r²SCAN+D3(BJ) predicts that Ta2NbS6 in No. 8 has a Ta–neighbour distance averaged over the 6 closest atoms of 2.464 Å and a Nb–neighbour distance averaged over the 6 closest atoms of 2.476 Å.

r²SCAN predicts that M'-LuTaO4 in P2/c has a Ta–neighbour distance averaged over the 6 closest atoms of 2.015 Å.

r²SCAN gives BiTaO4 in No. 13 a Ta–neighbour distance averaged over the 6 closest atoms of 2.008 Å.

r²SCAN gives Lu2TaNbO8 in No. 3 a Ta–neighbour distance averaged over the 6 closest atoms of 2.019 Å and a Nb–neighbour distance averaged over the 6 closest atoms of 2.028 Å.

r²SCAN gives BaTa2O6 in No. 12 a Ta–neighbour distance averaged over the 6 closest atoms of 2.019 Å.